DFT results

Q: What does LDA give for Zn3RhCa2 in R-3m, No. 166?
A: The N(E) within ~0.2 eV of E_F is 0.647 states/eV per atom.